DFT results

compound	case	functional	remark	mean radius R_1 of the first coordination shell of H [angstrom]	displacement of the H atom from its ideal lattice site [angstrom]	⟨d_NN⟩ of the replaced atom in the pure host [angstrom]
cubic SrTiO3 (Pm-3m) doped with H on 4.17% of the O sites (2.1×10²¹ cm⁻³)	periodic array of neutral dopants, at the undoped r2SCAN lattice, site symmetry 4/mmm	r2SCAN	not checked against measurements	2.015	0.00	1.953